DFT results

PtGaAl4 in I41/amd, (110) surface, 4.2 Å film; DFT (PBEsol); theoretical bandgap energy 0.0 eV
Mo6NiRh in Pm-3; r2SCAN meta-GGA; density of states within about 0.4 eV of the Fermi energy 1.119 states/eV per atom; modulus of rigidity (Hill average) 101.8 GPa; VRH Young's modulus 271.4 GPa; E_mix (ref. Mo3Rh and Mo3Ni, both Pm-3n) 7.621 meV atom⁻¹; Voigt-Reuss-Hill Poisson ratio ν_VRH 0.333; polycrystalline longitudinal elastic wave velocity vl 6.283 km/s
Pb4 S1 Se2 Te1(110) surface in P4/mmm, no. 123, d_slab = 9.2 Å; r2SCAN+rVV10; surface energy γ 0.3 J/m²
Nb1 Si2 Ta2 in P4/mbm, no. 127, Sc-for-Nb substitution, on 1 of 6 sublattice sites; r2SCAN meta-GGA; density of states within about 0.4 eV of the Fermi energy 0.473 states/eV per atom
Ir2Ni in Immm, (100) surface, 12.1 Å film; MACE-MPA-0 (machine-learned potential); surface energy γ 2.6 J/m²
Ge5 Pb3 Sc4 in Cm, no. 8; DFT (PBEsol); bulk modulus K 76 GPa
Ta3NbV6Si6 in Amm2, W substituting for Ta (next to 5 Si, 2 Ta and 8 V), 1 in 6; r2SCAN meta-GGA; density of states within about 0.4 eV of the Fermi energy 0.656 states/eV per atom
Nb1 Ru4 Ti3(110) surface in P4/mmm, no. 123, d_slab = 8.7 Å; PET-MAD-S 1.6 (machine-learned potential); surface energy γ 2.6 J/m²
Al1 As5 Ga5 P1 in Cm, no. 8, Te-for-As substitution (site 4 of 5), on 1 of 20 sublattice sites; HSE06 hybrid DFT; theoretical largest gap near EF 1.486 eV; theoretical HOMO-LUMO energy gap ΔEHL 0.000 eV
Al1 As4 B2 Ga1 in Amm2, no. 38, In-for-Al substitution, on 1 of 4 sublattice sites; r2SCAN+rVV10 (remark: doubtful: it includes the strain energy of another functional's geometry); substitution energy 1.1 eV
Cu1 Mo1 Pt2 in P4/mmm, no. 123, W-for-Mo substitution, on 1 of 8 sublattice sites; rVV10; density of states within about 0.4 eV of the Fermi energy 0.587 states/eV per atom
In1 Ni1 Y1 in P31m, no. 157, Sc-for-Y substitution, on 1 of 9 sublattice sites; DFT (PBEsol); density of states within about 0.4 eV of the Fermi energy 0.706 states/eV per atom
Sr2Cu3Al6 in P31m, neutral Cu vacancy, 33-atom cell, from the pure elements; r2SCAN meta-GGA; defect formation energy 0.9 eV
Sb3 Ti2 Zn1 in P-4m2, no. 115, In-for-Zn substitution, on 1 of 4 sublattice sites; r2SCAN meta-GGA; density of states within about 0.4 eV of the Fermi energy 0.595 states/eV per atom
Mg2 Pt9 Sn1 in P4/mmm, no. 123, neutral Pt vacancy (site 3 of 4), 24-site supercell, all Δμ = 0 relative to the elemental phases; DFT (PBEsol); defect formation energy 2.2 eV
Ag1 Cu3 P4 Sr2 in P-4m2, no. 115, neutral Cu vacancy (5-fold site), calculated in a cell of 30 atoms; rVV10; density of states within about 0.4 eV of the Fermi energy 0.381 states/eV per atom